Q: What does PBEsol ΔSCF on HSE06 geometries give for a Zn atom (bonded to 4 O at 1.91 to 2.07 Å; 2.3 Å from the defect's centre; 1.5 Å into the amorphous HfO2 from the interface) at an O vacancy (charge +2; 3.1 Å into the amorphous HfO2 from the interface) in a stack of amorphous InGaZn₄O₇ with an amorphous HfO₂ overlayer (remark: atoms' shifts narrowly missed their lab check; one small model of the interface; includes a wider rearrangement of the stack)?
A: The defect-induced shift in the Zn 2p binding energy of the same atom is 0.42 eV, the initial-state contribution to the Zn 2p core-level shift relative to the same atom without the defect is 0.56 eV and the final-state (screening) contribution to the Zn 2p binding energy shift relative to the same atom in the defect-free structure is -0.14 eV.

Task: estimate the LAK ΔSCF on r2SCAN geometries result for a Zn atom (neighbours O at 1.90, 1.94, 1.96 and 2.00 Å; nearest metal Ga at 2.88 Å) in amorphous In-Ga-Zn oxide (In:Ga:Zn = 1:4:1) (defect-free, quenched sample 6) (remark: not checked against measurements; a learned potential made the glass).
Answer: Zn 2p core-level binding energy shift relative to the Zn average in the defect-free film -0.10 eV

Q: What does r2SCAN ΔSCF give for the S(N)–Zn(Ga) center in wurtzite GaN (P6₃mc) (charge 0, atom: Zn with 3 N at 1.97 Å and 1 S at 2.27 Å, part of the defect) (remark: such values missed their lab check, which had only other elements)?
A: The Zn 2p core-level binding energy shift relative to substitutional Zn on the Ga site in charge state -1 is 0.82 eV, the initial-state contribution to the Zn 2p core-level shift relative to substitutional Zn on the Ga site in charge state -1 is 1.06 eV and the final-state contribution to the Zn 2p core-level shift relative to Zn on the Ga site in charge state -1 is -0.24 eV.

Task: estimate the r2SCAN ΔSCF result for a Zn atom (with a share of the trapped electrons; neighbours O at 1.98 and 2.07 Å; H at 1.69 Å; nearest metal Ga at 2.58 Å; 1.67 Å from the defect) at an O vacancy with one H 2.9 Å away (charge -1; as H on metal; the missing O was bonded to 1 Ga and 3 Zn; the metals nearest to the vacant site are Zn at 1.7 Å, Ga at 1.7 Å, Zn at 1.7 Å, Zn at 2.6 Å and Zn at 2.9 Å) in amorphous In-Ga-Zn-O (In:Ga:Zn = 1:3:6) (remark: not checked against measurements; a learned potential made the glass; metals trap two of the electrons, and in HSE06 such forms are almost never as stable as charge +1; without the cell's charged background, about 0.2 eV higher per unit of positive charge).
Answer: Zn 2p core-level binding energy shift relative to the Zn average in the defect-free film 0.19 eV

Task: estimate the r2SCAN ΔSCF result for a Zn atom (neighbours O at 1.87, 1.96 and 1.98 Å; nearest metal In at 3.19 Å; 2.28 Å from the defect) at an O vacancy (charge +2; the missing O was bonded to 2 In and 2 Zn; nearest metals Zn at 2.3 Å, In at 2.3 Å, In at 2.4 Å, Zn at 2.9 Å and Zn at 3.2 Å) in amorphous In-Ga-Zn oxide (In:Ga:Zn = 1:1:2) (remark: not checked against measurements; a learned potential made the glass; includes a lasting rearrangement of the glass; without the cell's charged background, about 0.2 eV higher per unit of positive charge).
Answer: Zn 2p core-level binding energy shift relative to the Zn average in the defect-free film 1.03 eV

Q: What does HSE06 ΔSCF on r2SCAN geometries give for a Zn atom (neighbours O at 1.96, 1.97 and 1.97 Å; H at 1.63 Å; nearest metal Zn at 2.86 Å; 1.63 Å from the defect) at interstitial H (charge -1; as H on metal; nearest metals Zn at 1.6 Å, In at 1.9 Å, Zn at 2.2 Å, Zn at 3.1 Å and In at 3.2 Å) in amorphous In-Zn oxide (In:Zn = 1:5) (remark: not checked against measurements; a learned potential made the glass; usually not the lowest form at this charge; includes a lasting rearrangement of the glass; without the cell's charged background, about 0.2 eV higher per unit of positive charge)?
A: The Zn 2p core-level binding energy shift relative to the Zn average in the defect-free film is 0.40 eV.

Task: estimate the LAK ΔSCF on r2SCAN geometries result for the nearest metal to an H on metal at interstitial H (charge -1) in amorphous In-Ga-Zn-O (In:Ga:Zn = 3:2:1) (remark: not checked against measurements; a learned potential made the glass; without the cell's charged background, about 0.2 eV higher per unit of positive charge; some sites include a lasting rearrangement of the glass; most sites probably have a lower form).
Answer: Zn 2p CLS (min. of 7 Zn sites, site BE minus average Zn BE in the defect-free film) -0.42 eV and maximum ΔEB(Zn 2p) over 7 Zn-occupied sites, referenced to the mean for Zn in the defect-free film 0.24 eV

Q: What does LAK ΔSCF on r2SCAN geometries give for a Zn atom (neighbours O at 1.92, 1.97 and 2.01 Å; H at 1.63 Å; nearest metal Zn at 2.93 Å; 1.63 Å from the defect) at an O vacancy holding one H (charge -1; as H on metal; the missing O was bonded to 4 Zn; nearest metals Zn at 1.9 Å, Zn at 2.0 Å, Zn at 2.1 Å, Zn at 2.2 Å and Zn at 3.4 Å) in a-Ga-Zn-O (cation ratio Ga:Zn = 1:5) (remark: not checked against measurements; a learned potential made the glass; it may ionize in a larger cell; metals trap two of the electrons, and in HSE06 such forms are almost never as stable as charge +1; without the cell's charged background, about 0.2 eV higher per unit of positive charge)?
A: The Zn 2p core-level binding energy shift relative to the Zn average in the defect-free film is -0.29 eV.

Task: estimate the r2SCAN ΔSCF result for the Na(Cu)–Zn(Cu) center in cuprite Cu₂O (charge +1, atom: Zn with 2 O at 1.83 to 1.86 Å, part of the defect) (remark: such values missed their lab check, which had only other elements; less sure, as charge may have moved towards the hole).
Answer: Zn 2p core-level binding energy shift relative to substitutional Zn on the Cu site in charge state +1 -0.23 eV and final-state contribution to the Zn 2p core-level shift relative to Zn on the Cu site in charge state +1 0.05 eV

Task: estimate the r2SCAN ΔSCF on HSE06 geometries result for a Zn atom (bonded to 3 O at 1.95 to 2.15 Å and 1 C at 2.13 Å; bonded to the added C; 2.0 Å into the amorphous InGaZn4O7 from the interface) at C on O's site with added H (charge 0; spin moment 1 μB; 1.4 Å into the amorphous InGaZn4O7 from the interface) in a stack of amorphous InGaZn₄O₇ with an amorphous Al₂O₃ overlayer (remark: atoms' shifts narrowly missed their lab check; one small model of the interface; the mean of any spin-split line; includes a wider rearrangement of the stack; atoms move off their sites).
Answer: Zn 2p core-level shift with respect to the mean binding energy in the interior of a-InGaZn₄O₇ without the defect 0.14 eV

Task: estimate the LAK ΔSCF on r2SCAN geometries result for a Zn atom (neighbours O at 1.93, 1.97, 2.02 and 2.09 Å; nearest metal Zn at 2.65 Å) in a-In-Zn-O (cation ratio In:Zn = 1:2) (sample 3, generated by quenching, no defect introduced) (remark: not checked against measurements; a learned potential made the glass).
Answer: Zn 2p core-level binding energy shift relative to the Zn average in the defect-free film 0.14 eV

Task: estimate the HSE06 ΔSCF result for a Zn atom (bonded to 3 O at 2.01 to 2.15 Å and 1 In at 2.65 Å; 1.7 Å from the defect's centre; 0.1 Å into the amorphous In3GaZn2O8 from the interface) at an O vacancy (charge 0; 0.4 Å into the amorphous HfO2 from the interface) in a stack of amorphous In₃GaZn₂O₈ with an amorphous HfO₂ overlayer (remark: atoms' shifts narrowly missed their lab check; one small model of the interface).
Answer: defect-induced shift in the Zn 2p binding energy of the same atom -0.33 eV